Simulation summary

PtNi3 (space group C2/m, No. 12)
functional: DFT (PBEsol)
volume: 11.7 Å³ per atom

Cs2Al2P2S (010) (space group C2/m, No. 12), 9.9 Å slab
functional: DFT (r2SCAN)
electron affinity: 1.75 eV

Ru3RhAl4 (space group P4/mmm), (110) surface, 4.2 Å film
functional: DFT (r2SCAN)
density of states within about 0.2 eV of the Fermi level: 1.063 states/eV per atom

HfTiS4 (space group C2/m), sheet, 3 layers
functional: HSE06+D3
ionization potential: 6.62 eV

RhCu4Zn5 (space group P4/mmm), (110) surface, 8.3 Å film
functional: DFT (r2SCAN)
calculated band gap: 0.00 eV

Sr3Ca3As4P2 (space group P-62m, No. 189), neutral V_P defect, supercell size: 36 atoms, reference: pure elements
functional: DFT (r2SCAN)
defect formation energy: 2.18 eV

Ag2VPO6 (space group C2/m)
functional: DFT (r2SCAN)
calculated band gap: 1.54 eV

TiAl3-type TaNi3 (100), 7.2 Å slab
functional: DFT-LDA
work function: 4.92 eV

La2C2O (space group C2/c, No. 15)
functional: DFT (PBEsol)
density of states within about 0.2 eV of the Fermi level: 0.381 states/eV per atom
shear modulus (Hill average): 28.05 GPa
Young's modulus (Hill average): 74.88 GPa
Poisson's ratio (Hill average): 0.335
longitudinal speed of sound in a polycrystal: 4.447 km/s
transverse speed of sound in a polycrystal: 2.216 km/s

Sn4Hf3ZrS12 (space group Pm, No. 6)
functional: PET-OMAD-S (machine-learned potential)
bulk modulus: 32 GPa

SrAu3 (11-20) (space group R-3m, No. 166), 7.0 Å slab
functional: hybrid DFT (HSE06)
remark: doubtful: it includes the strain energy of another functional's geometry
surface energy: 0.71 J/m²

LaNiO6I (space group P312), (11-20) surface, 7.8 Å film
functional: r²SCAN+rVV10
ionization potential: 5.82 eV